ordered TlCd0.5Zn0.5F3 (No. 123), (001)-plane biaxial strain: -1.2% by r2SCAN+SOC => strain energy 2.017 meV/atom, direction-averaged in-plane stress σip (positive for tension) -1.763 GPa
V4WRu (Cmmm), -3% biaxial strain in the (001) plane by DFT (PBEsol) => volume per atom 12.9 Å³/atom
BaRuSb (No. 129) by DFT (PBEsol) => volume per atom 27.1 Å³/atom
Ga2AlB3N2P4 (No. 8), under biaxial strain of +1.5% in the (001) plane, other dimensions fixed by DFT (PBEsol) (remark: doubtful: the gap is so narrow that the bands may be crossed or inverted) => calculated direct band gap 0.064 eV